DFT results

thermal Mo ALD on Mo(110) with [MoO2(acac)2] as precursor and Zn(C2H5)2 as co-reactant, doses: 10 Pa for 2 s then 100 Pa for 10 s, with 5 s purges, acac: acetylacetonate
functional: a mean-field microkinetic model on rev-vdW-DF2 (worse than guessing on published processes)
remark: this model missed its lab check; the model has no sink for the precursor's carbon, so any that stays limits growth; the cycles deposit an excess of the co-reactant's metal, with solid C favoured; the outcome rests on a by-product's vapour pressure, which is very unsure
net growth per cycle (GPC) of Mo at 100 °C: 0.0072 atoms/nm²